Task: estimate the GW (G₀W₀@HSE06) result for trigonal RbCdTlCl₆ [P312, no. 149] (keeping the CsCdTlCl₆ lattice).
Answer: calculated smallest direct gap 5.321 eV

Task: estimate the PBEsol result for Hf2In2N [R-3m].
Answer: bulk modulus B0 120 GPa

Task: estimate the r²SCAN result for tetragonal ordered HgSe₀.₂Te₀.₈ [I-4m2, no. 119] (keeping the Cd₅SeTe₄ lattice).
Answer: mean NN distance 2.791 Å and average distance from the Hg site to its 4 nearest neighbors 2.804 Å

Task: estimate the PBEsol result for hexagonal CsAcSe₂ [P6₃/mmc, no. 194] ((11-20) plane strained biaxially by -0.8%).
Answer: minimum optical phonon frequency ω_min at the Γ point (imaginary modes negative) 26.78 cm^-1, average ε∞ 5.145 and static refractive index n(0) averaged over directions 2.268

Q: What does PET-OMat-S+D3(BJ) (machine-learned potential) give for Rb2Zn2OSe2 [C2/m] (-1% uniaxial strain along [100])?
A: The mean atomic volume is 23.6 A^3/atom.

Task: estimate the HSE06 result for chalcopyrite CuTlTe₂ ((001) plane strained biaxially by -1%).
Answer: mean atomic volume 31.2 A^3/atom

Task: estimate the PET-OMAD-S (machine-learned potential) result for GaAl7N8 [P3m1].
Answer: mean atomic volume 10.6 A^3/atom

Q: What does PET-OMat-S (machine-learned potential) give for tetragonal CsNaHgTe₂ [I-4m2, no. 119]?
A: The elastic modulus C44 is 6.29 GPa, the Hill-averaged Poisson ratio is 0.271, the vL (polycrystal) is 2.159 km/s, the transverse wave speed cT in a polycrystalline solid is 1.211 km/s and the Debye temperature (elastic) is 119.5 K.